Computed values

| Compound | Space group | System | Theory | Remark | Fermi contact term for ⁶⁹Ga [MHz] | Ga-69 dipolar hyperfine constant A_dip (A∥ = A_iso + 2A_dip) [MHz] |
|---|---|---|---|---|---|---|
| wurtzite GaN | - | Pt replacing Ga, charge -1, spin 1, about C3v symmetry, nucleus: Ga with 4 N at 1.90 to 1.96 Å, 3.42 Å from the atom with the most spin, mean of 3 alike | PBEsol on HSE06 geometries | the isotropic part lacks core polarization | -15.7 | 0.62 |
| β-Ga₂O₃ | #12 | Re replacing Ga, charge +1, spin 3/2, on the Ga site with 6 O at a mean 2.00 Å, about Cs symmetry, nucleus: Ga with 4 O at 1.82 to 1.85 Å, 3.39 Å from the atom with the most spin, mean of 2 alike | PBEsol on HSE06 geometries | the isotropic part lacks core polarization | 22.8 | 1.26 |
| zincblende GaAs | #216 | Pd replacing Ga, charge -1, spin 1, about C3v symmetry, nucleus: Ga with 4 As at 2.42 to 2.46 Å, 4.09 Å from the atom with the most spin, mean of 3 alike | HSE06 hybrid DFT | the ground state is unsure; sensitive to the k-mesh; rough, as it's sensitive to the k-mesh; the isotropic part lacks core polarization | -14.8 | -0.20 |